First-principles data

At the LDA level, the (0001) surface plane of rhombohedral O3Sc2 in No. 167 (7.1-Å-thick slab) (remark: doubtful: it includes the strain energy of another functional's geometry) shows a surface energy σ of 1.34 J/m2.
According to PET-OMAD-S (machine-learned potential), the (11-20) surface plane of hexagonal Cl3CsMg in No. 194 (11.2-Å-thick slab) has a surface energy σ of 0.15 J/m2.
According to PBE, the (001) surface plane of cubic GaMo4S8 (9.8-Å-thick slab) has a surface energy σ of 0.37 J/m2.
At the PET-MAD-S 1.6 (machine-learned potential) level, the (11-20) surface plane of hexagonal CaCuP in No. 194 (4.0-Å-thick slab) shows a surface energy σ of 1.18 J/m2.
According to PBEsol, the (100) surface plane of orthorhombic AgCu2Sn in No. 31 (8.9-Å-thick slab) has a surface energy σ of 0.92 J/m2.
According to SevenNet-l3i5 (machine-learned potential), the (100) surface plane of orthorhombic Sb2Te3 in No. 71 (6.5-Å-thick slab) has a surface energy σ of 0.18 J/m2.
Experimentally, O2Ti (anatase, I41/amd) has a mean surface energy of 0.7 J/m². According to MACE-MPA-0 (machine-learned potential), the (110) surface plane of anatase O2Ti in No. 141 (5.3-Å-thick slab) has a surface energy σ of 0.92 J/m2.
According to PBE+D3, the (11-20) surface of BiSb3 in R3m (6.6 Å film) (remark: doubtful: it includes the strain energy of another functional's geometry) has a surface energy σ of 0.65 J/m2.
According to r2SCAN, the (11-20) surface plane of trigonal Ge2SeSnTe2 in No. 156 (6.3-Å-thick slab) has a surface energy σ of 0.36 J/m2.
According to SevenNet-0 (machine-learned potential), the (11-20) surface plane of rhombohedral ordered Ga0.25Al0.75N in No. 166 (7.3-Å-thick slab) has a surface energy σ of 2.82 J/m2.
When MgO (Fm-3m) is measured, the mean surface energy is 1 J/m² (298 K, in vacuum or inert gas). At the PET-OMAD-S+D3(BJ) (machine-learned potential) level, the (110) surface of MgO in Fm-3m (22.5 Å film) shows a surface energy σ of 2.87 J/m2.
At the PBE level, the (10-10) surface plane of trigonal CrMn3Te4 in No. 164 (7.1-Å-thick slab) (remark: not the ground state; doubtful: it includes the strain energy of another functional's geometry) shows a surface energy σ of 0.36 J/m2.
At the PBE level, the (11-20) surface of AgAl6 in R-3 (7.5 Å film) (remark: doubtful: it includes the strain energy of another functional's geometry) shows a surface energy σ of 0.90 J/m2.
According to PBE+D3(BJ), the (001) surface plane of monoclinic Ge2O6Sn in No. 15 (5.3-Å-thick slab) (remark: doubtful: it includes the strain energy of another functional's geometry) has a surface energy σ of 1.33 J/m2.
According to LAK, the (11-20) surface plane of trigonal CdPbSeTe in No. 156 (4.6-Å-thick slab) (remark: doubtful: it includes the strain energy of another functional's geometry) has a surface energy σ of 0.16 J/m2.
At the AM05 level, the (110) surface plane of tetragonal Si2W (6.8-Å-thick slab) (remark: doubtful: it includes the strain energy of another functional's geometry) shows a surface energy σ of 2.55 J/m2.
At the EAM (force field) level, the (111) surface plane of L12-ordered AgAu3 (9.4-Å-thick slab) shows a surface energy σ of 0.94 J/m2.
At the MACE-MPA-0+D3(BJ) (machine-learned potential) level, the (100) surface plane of orthorhombic O4PbSi in No. 31 (4.5-Å-thick slab) shows a surface energy σ of 0.90 J/m2.
According to PBEsol, the (11-20) surface of CaGe2 in P-3m1 (18.3 Å film) (remark: doubtful: it includes the strain energy of another functional's geometry) has a surface energy σ of 0.81 J/m2.
At the LDA level, the (101) surface plane of tetragonal Ni2S2Tl in No. 139 (7.1-Å-thick slab) (remark: doubtful: it includes the strain energy of another functional's geometry) shows a surface energy σ of 0.60 J/m2.
At the PBE level, the (010) surface plane of monoclinic Co2Si2TiV in No. 11 (7.3-Å-thick slab) shows a surface energy σ of 2.77 J/m2.
At the PBE level, the (010) surface plane of orthorhombic N3NbZr2 in No. 71 (9.1-Å-thick slab) shows a surface energy σ of 1.35 J/m2.
According to BLYP, the (001) surface of delta′-Ti2N in I41/amd (6.7 Å film) (remark: doubtful: it includes the strain energy of another functional's geometry) has a surface energy σ of 1.45 J/m2.
According to PBE, the (110) surface plane of cubic GaIrLi2 in No. 216 (4.2-Å-thick slab) (remark: doubtful: it includes the strain energy of another functional's geometry) has a surface energy σ of 0.94 J/m2.
At the EAM (force field) level, the (10-10) surface plane of rhombohedral CoNi in No. 166 (4.9-Å-thick slab) shows a surface energy σ of 2.14 J/m2.
According to r2SCAN, the (100) surface plane of monoclinic As2Mo in No. 12 (4.0-Å-thick slab) (remark: doubtful: it includes the strain energy of another functional's geometry) has a surface energy σ of 1.22 J/m2.
In experiments on Ag (Fm-3m), the mean surface energy is 1.13 J/m² (solid-vapor interface). According to r2SCAN, the (0001) surface plane of hcp Ag in No. 194 (4.7-Å-thick slab) has a surface energy σ of 0.90 J/m2.
At the PBEsol level, the (11-20) surface of FeCo2 in P-3m1 (4.9 Å film) shows a surface energy σ of 2.80 J/m2.
According to LDA, the (010) surface plane of orthorhombic C3Ta2Zr in No. 71 (9.1-Å-thick slab) (remark: doubtful: it includes the strain energy of another functional's geometry) has a surface energy σ of 1.98 J/m2.
According to PBE, the (100) surface plane of tetragonal Hg3S2Se in No. 119 (8.4-Å-thick slab) (remark: doubtful: it includes the strain energy of another functional's geometry) has a surface energy σ of 0.20 J/m2.
According to revPBE, the (001) surface plane of tetragonal AsFe2 in No. 129 (11.6-Å-thick slab) (remark: doubtful: it includes the strain energy of another functional's geometry) has a surface energy σ of 0.63 J/m2.
At the LDA level, the (100) surface plane of orthorhombic S2SeZn3 in No. 44 (7.6-Å-thick slab) shows a surface energy σ of 0.60 J/m2.